MgZr2N3 (space group #62) by DFT (r2SCAN) => D_calc 5.95 g/cm³, ΔE vs. competing phases 5 meV atom⁻¹, energy of cohesion 6.32 eV per atom, electronic density of states at the Fermi level N(EF) 0.16 per eV per atom
SrSi (space group #62) by DFT (r2SCAN) => D_calc 3.48 g/cm³, ΔE vs. competing phases 9 meV atom⁻¹, energy of cohesion 3.77 eV per atom, electronic density of states at the Fermi level N(EF) 0.21 per eV per atom; vs experimental value: SrSi (CrB type (CaSi isotype), Cmcm): density 3.39 g/cm³ (single crystal)
CuFeO3 (space group #12) by r2SCAN+U => D_calc 4.48 g/cm³, ΔE vs. competing phases 156 meV atom⁻¹, electronic density of states at the Fermi level N(EF) 0.11 per eV per atom
GaTe (space group R-3m) by r2SCAN+D4 => D_calc 5.35 g/cm³, ΔE vs. competing phases 5 meV atom⁻¹; vs experimental value: GaTe (monoclinic, C2/m): density 5.44 g/cm³